Computed values

Task: estimate the GGA-PBE result for the (001) surface of monoclinic TiGe₂O₆ (C2) (17.3 Å film).
Answer: calculated band gap 3.64 eV

Task: estimate the GGA-PBE result for NiAs-type titanium monosulphide.
Answer: density of states within about 0.4 eV of the Fermi level 0.567 states/eV per atom

Task: estimate the GFN1-xTB (tight binding) result for orthorhombic Sn₃Ge₅ (Amm2).
Answer: volume 26.3 Å³/atom

Q: What does GGA-PBEsol give for the (010) surface of V2TaMoC4 (C2/m) (7.5 Å film)?
A: The work function is 4.48 eV.